Crystal & Symmetry & Case & Method & Remark & Result \\
\hline
AlCoMnPt(110) surface & F-43m & 4.2 Å film & GAM & doubtful & spin polarization near EF -53.43 % \\
CHf3P & Cmcm & - & r2SCAN meta-GGA & - & a-axis lattice constant 3.411 Å; lattice parameter b 10.90 Å; c 8.539 Å \\
RhGaSe3 & - & neutral Ga vacancy in a sheet, 20-atom cell & HSE06 hybrid DFT & - & calculated largest energy gap near the Fermi level 0.535 eV; calculated electronic gap between occupied and empty levels 0.074 eV; net spin magnetic moment per cell 1 μ_B; largest local magnetic moment (spin contribution) 0.396 μ_B \\
BeGeTe4Tl2 & I-42m & - & mTASK & - & hole conductivity effective mass (directional harmonic mean) 0.711 m0 \\
Ga4MnO8Zn & F-43m & - & GGA-PBEsol & - & me* 0.21 m0 \\
Al3Cu2NiZr3(10-10) surface & P-62m & 5.6 Å film & BEEF-vdW & - & work function 3.54 eV \\
CdHg3Te7Zn3 & R3m & neutral mercury on the zinc site (site 3 of 3), 42-atom cell & HSE06 hybrid DFT & - & average outward movement of the atoms coordinating the defect site 0.133 Å; maximum host-atom displacement 0.142 Å \\
AlAs5BGa3(010) surface & Cm & 5.8 Å film & MACE-MPA-0 (machine-learned potential) & - & surface formation energy 0.51 J/m2 \\
Hf2O6Ti(001) surface & P4_2/mnm & 18.7 Å film & MACE-MPA-0 (machine-learned potential) & - & surface formation energy 1.93 J/m2 \\
CoCr4Fe3Mn3Si5 & R3m & - & PBEsol+DMFT & - & largest screened d-shell local moment in the paramagnetic phase 2.509 μ_B; maximum equal-time d-shell moment 2.920 μ_B \\
X1-LSO & - & lutetium-site hafnium (site 2 of 2), 1 in 8 & r2SCAN meta-GGA & - & net spin magnetic moment per cell 1 μ_B \\
Cl4MoOTl & - & oxygen-site nitrogen in a sheet, 1 in 4 & HSE03 & - & EA 5.83 eV \\
As11Ga6In6P & Amm2 & - & r2SCANh & - & alloy formation enthalpy from the Cmmm parent compounds InGaP2 and InGaAs2 1.714 meV atom⁻¹ \\
LiBaSr3Bi3O12 & R-3m & - & GGA-PBEsol & - & volume 14.7 Å^3/atom \\
CoNbP & P31m & neutral niobium vacancy, 27-atom cell & r2SCAN meta-GGA & - & D(E) averaged from about 0.4 eV below to about 0.4 eV above EF 0.728 states/eV per atom \\
CsK2OsO4 & I-4m2 & (100) surface, 12.8 Å film & r2SCAN meta-GGA & - & average nearest-neighbor distance 2.186 Å; film thickness measured between the outermost atomic centers 11.47 Å; separation of the closest pair of atoms 1.796 Å \\